Simulation summary

Q: What does r2SCAN meta-GGA give for amorphous In51Zn31Ga9Sn9 oxide (remark: a learned potential made the glass)?
A: The static dielectric constant is 14.1.

Task: estimate the r2SCAN meta-GGA result for amorphous Ta74Ge17Ti9 oxide (remark: a learned potential made the glass).
Answer: static dielectric constant 17.2

Q: What does r2SCAN meta-GGA give for amorphous In73Sn16Zn11 oxide (remark: a learned potential made the glass)?
A: The static dielectric constant is 15.9.

Task: estimate the r2SCAN meta-GGA result for amorphous SnO$_{2}$–ZnO–SiO$_{2}$ (55 mol% SnO$_{2}$, 25 mol% ZnO, 20 mol% SiO$_{2}$) (remark: a learned potential made the glass).
Answer: static dielectric constant 12.5

Task: estimate the r2SCAN meta-GGA result for amorphous ZrO$_{2}$–Nb$_{2}$O$_{5}$–TiO$_{2}$ (60.6 mol% ZrO$_{2}$, 21.2 mol% Nb$_{2}$O$_{5}$, 18.2 mol% TiO$_{2}$) (remark: a learned potential made the glass).
Answer: static dielectric constant 24.3

Task: estimate the r2SCAN meta-GGA result for amorphous In$_{2}$O$_{3}$–SnO$_{2}$–WO$_{3}$ (31.6 mol% In$_{2}$O$_{3}$, 43.4 mol% SnO$_{2}$, 25 mol% WO$_{3}$) (remark: a learned potential made the glass).
Answer: static dielectric constant 16.4

Q: What does r2SCAN meta-GGA give for amorphous Sb$_{46}$S$_{54}$ (at.%) (remark: a learned potential made the glass)?
A: The static dielectric constant is 18.5.

Q: What does r2SCAN meta-GGA give for amorphous HfO$_{2}$–Al$_{2}$O$_{3}$–Sc$_{2}$O$_{3}$ (54 mol% HfO$_{2}$, 24.1 mol% Al$_{2}$O$_{3}$, 21.9 mol% Sc$_{2}$O$_{3}$) (remark: a learned potential made the glass)?
A: The static dielectric constant is 15.7.

Task: estimate the r2SCAN meta-GGA result for amorphous HfO$_{2}$–Al$_{2}$O$_{3}$–La$_{2}$O$_{3}$–ZrO$_{2}$ (50 mol% HfO$_{2}$, 12.5 mol% Al$_{2}$O$_{3}$, 12.5 mol% La$_{2}$O$_{3}$, 25 mol% ZrO$_{2}$) (remark: a learned potential made the glass).
Answer: static dielectric constant 19.6

Q: What does r2SCAN meta-GGA give for amorphous SnO$_{2}$–Al$_{2}$O$_{3}$ (88.3 mol% SnO$_{2}$, 11.7 mol% Al$_{2}$O$_{3}$) (remark: a learned potential made the glass)?
A: The static dielectric constant is 13.1.

Task: estimate the r2SCAN meta-GGA result for amorphous As40Ge13Se39Te8 (remark: a learned potential made the glass).
Answer: static dielectric constant 11.8

Q: What does r2SCAN meta-GGA give for amorphous Hf54Ti46 oxide (remark: a learned potential made the glass)?
A: The static dielectric constant is 22.5.

Task: estimate the r2SCAN meta-GGA result for amorphous Al64Si24Hf12 oxide (remark: a learned potential made the glass).
Answer: static dielectric constant 8.68

Q: What does r2SCAN meta-GGA give for amorphous Ta$_{2}$O$_{5}$–SiO$_{2}$–HfO$_{2}$ (34.2 mol% Ta$_{2}$O$_{5}$, 45.6 mol% SiO$_{2}$, 20.1 mol% HfO$_{2}$) (remark: a learned potential made the glass)?
A: The static dielectric constant is 12.2.

Task: estimate the r2SCAN meta-GGA result for amorphous SiO$_{1.45}$N$_{0.36}$ (remark: a learned potential made the glass).
Answer: static dielectric constant 4.72

Q: What does r2SCAN meta-GGA give for amorphous Hf57La31Ba12 oxide (remark: a learned potential made the glass)?
A: The static dielectric constant is 18.6.